Task: estimate the optB88-vdW result for ordered Hf0.5Ti0.5SeTe (P3m1, no. 156).
Answer: density of states within about 0.2 eV of the Fermi level 0.304 states/eV per atom

Q: What does SCAN give for RuCoNiAl3 (P3m1)?
A: The density of states within about 0.2 eV of the Fermi level is 0.426 states/eV per atom.

Q: What does HSE12s give for Al1 Cu1 Ni1 Ti1 (F-43m, no. 216) (-1% (001) biaxial strain)?
A: The density of states within about 0.2 eV of the Fermi level is 0.344 states/eV per atom, the mean Fermi velocity is 4.462 10⁵ m/s, the energy relative to the unstrained cell is 1.249 meV/atom and the mean in-plane stress, positive in tension is -1.675 GPa.

Task: estimate the r2SCAN+rVV10 result for Al1 Co1 Ti1 (I4mm, no. 107) (uniaxial strain ε = -1.5% along [001]).
Answer: density of states within about 0.2 eV of the Fermi level 0.931 states/eV per atom, mean Fermi velocity 2.182 10⁵ m/s, Drude plasma energy (mean over directions) 3.348 eV, Drude plasma energy (in the basal plane) 3.250 eV, Drude plasma energy (along c) 3.537 eV and resistivity times mean free path, ρλ (mean over directions) 12.88 10⁻¹⁶ Ω m²

Task: estimate the vdW-DF-cx result for infinite-layer SrCuO2 (P4/mmm, no. 123).
Answer: density of states within about 0.2 eV of the Fermi level 0.185 states/eV per atom and mean Fermi velocity 6.587 10⁵ m/s

Q: What does BEEF-vdW give for Ti2MoPd3Ge3 (Amm2)?
A: The density of states within about 0.2 eV of the Fermi level is 0.843 states/eV per atom.

Task: estimate the HISS result for Ga3 Pt1 Sc2 (P3m1, no. 156).
Answer: density of states within about 0.2 eV of the Fermi level 0.355 states/eV per atom

Q: What does DFT-PBEsol give for Al1 B3 Sb4 (R3m, no. 160)?
A: The density of states within about 0.2 eV of the Fermi level is 0.149 states/eV per atom.

Task: estimate the DFT-PBEsol result for H6 Pd1 Pt1 (R-3, no. 148) (-1.6% (10-10) biaxial strain).
Answer: density of states within about 0.2 eV of the Fermi level 0.136 states/eV per atom, energy relative to the unstrained cell 0.570 meV/atom and mean in-plane stress, positive in tension -1.021 GPa

Q: What does WC give for ordered Mg0.5Cd0.5Ag (Fm-3m, no. 225)?
A: The density of states within about 0.2 eV of the Fermi level is 0.261 states/eV per atom and the mean Fermi velocity is 13.72 10⁵ m/s.

Task: estimate the DFT (r2SCAN) result for Mg1 Ru4 Zr1 (F-43m, no. 216) ((001) plane strained biaxially by +3%, remaining dimensions unchanged).
Answer: density of states within about 0.2 eV of the Fermi level 1.167 states/eV per atom, energy relative to the unstrained cell 36.28 meV/atom and mean in-plane stress, positive in tension 11.23 GPa

Q: What does vdW-DF3-opt2 give for Au1 La2 (R-3m, no. 166) (same cell size and shape as La2Rh)?
A: The density of states within about 0.2 eV of the Fermi level is 1.142 states/eV per atom and the mean Fermi velocity is 3.380 10⁵ m/s.

Q: What does LDA+SOC give for cobalt distannide (I4/mcm, no. 140) (uniaxial strain ε = +3% along [110])?
A: The density of states within about 0.2 eV of the Fermi level is 0.521 states/eV per atom.

Task: estimate the HISS result for In1 V2 (I4/mmm, no. 139) (uniaxial strain ε = +1.5% along [001]).
Answer: density of states within about 0.2 eV of the Fermi level 0.390 states/eV per atom, mean Fermi velocity 6.157 10⁵ m/s, energy relative to the unstrained cell 1.889 meV/atom and uniaxial stress, positive in tension 2.456 GPa

Q: What does WC give for TaNb3C2P2 (P3m1)?
A: The density of states within about 0.2 eV of the Fermi level is 0.333 states/eV per atom.

Task: estimate the OFR2 result for Pt5 W1 (P-62m, no. 189) (uniaxial [1-100] strain of +3%, laterally clamped).
Answer: density of states within about 0.2 eV of the Fermi level 1.096 states/eV per atom, energy relative to the unstrained cell 16.48 meV/atom and uniaxial stress, positive in tension 11.05 GPa

Q: What does DFT (LDA) give for C1 Ge6 Sn1 (P3m1, no. 156) (uniaxial strain ε = +1.5% along [0001])?
A: The density of states within about 0.2 eV of the Fermi level is 0.243 states/eV per atom, the energy relative to the unstrained cell is 2.424 meV/atom and the uniaxial stress, positive in tension is 2.353 GPa.

Q: What does WC give for ordered Mg0.5Hg0.5S (I41/amd, no. 141)?
A: The density of states within about 0.2 eV of the Fermi level is 0.152 states/eV per atom.

Task: estimate the DFT (LDA) result for Au2 Ca1 Ga1 Ge1 (I4mm, no. 107) (same cell size and shape as CaRh2GaGe).
Answer: density of states within about 0.2 eV of the Fermi level 0.396 states/eV per atom

Q: What does DFT-PBEsol give for Ag3 Al6 Zn1 (P-3m1, no. 164) (remark: doubtful)?
A: The density of states within about 0.2 eV of the Fermi level is 0.311 states/eV per atom.

Q: What does GAM give for gold (Fm-3m, no. 225)?
A: The density of states within about 0.2 eV of the Fermi level is 0.284 states/eV per atom, the mean Fermi velocity is 13.79 10⁵ m/s, the Drude plasma energy (mean over directions) is 8.739 eV and the resistivity times mean free path, ρλ (mean over directions) is 8.985 10⁻¹⁶ Ω m².
In the lab, it shows a plasma energy of 9.1 eV (Drude plasma energy).

Task: estimate the DFT-PBEsol result for Al7 Rh1 (P4/mmm, no. 123).
Answer: density of states within about 0.2 eV of the Fermi level 0.337 states/eV per atom

Q: What does mBEEF give for As2 Ga2 In1 N1 (Imm2, no. 44)?
A: The density of states within about 0.2 eV of the Fermi level is 0.044 states/eV per atom.

Task: estimate the hybrid DFT (HSE06) result for Pd2 Ti1 (I4/mmm, no. 139) (uniaxial strain ε = -2% along [001]).
Answer: density of states within about 0.2 eV of the Fermi level 0.472 states/eV per atom, mean Fermi velocity 3.888 10⁵ m/s, energy relative to the unstrained cell 2.570 meV/atom and uniaxial stress, positive in tension -2.705 GPa

Task: estimate the DFT-PBEsol result for Pd2CuIn (P4/mmm) (on the lattice of Ag2CuIn).
Answer: density of states within about 0.2 eV of the Fermi level 0.344 states/eV per atom

Q: What does hybrid DFT (HSE06) give for Au2 Cu2 In1 Sn1 (I4mm, no. 107)?
A: The density of states within about 0.2 eV of the Fermi level is 0.238 states/eV per atom.

Task: estimate the hybrid DFT (HSE06) result for Al3 Pt1 Ti1 W1 (Amm2, no. 38) (uniaxial strain ε = -1% along [010]).
Answer: density of states within about 0.2 eV of the Fermi level 0.202 states/eV per atom, energy relative to the unstrained cell 0.649 meV/atom and uniaxial stress, positive in tension -1.517 GPa

Task: estimate the HISS+SOC result for RuPtAgAl3 (Amm2) (on the lattice of RuPtCuAl3).
Answer: density of states within about 0.2 eV of the Fermi level 0.319 states/eV per atom

Task: estimate the vdW-DF-cx result for Cu4 In1 Sn1 (F-43m, no. 216) (same cell size and shape as AgCu4Sn).
Answer: density of states within about 0.2 eV of the Fermi level 0.229 states/eV per atom

Q: What does DFT (r2SCAN) give for Sr1 Y1 Zn1 (I4/mmm, no. 139)?
A: The density of states within about 0.2 eV of the Fermi level is 1.376 states/eV per atom.

Q: What does DFT-PBEsol give for Au2 Mg1 Mn1 N2 Pt4 (I4/mmm, no. 139) (same cell size and shape as MgMnNi4Au2N2)?
A: The density of states within about 0.2 eV of the Fermi level is 0.431 states/eV per atom, the spin polarisation near the Fermi level is -24.10 % and the largest spin moment on one atom is 2.535 μB.

Q: What does optPBE-vdW give for Al1 As3 In2 (Cm, no. 8) (same cell size and shape as In2AlSb3)?
A: The density of states within about 0.2 eV of the Fermi level is 0.462 states/eV per atom.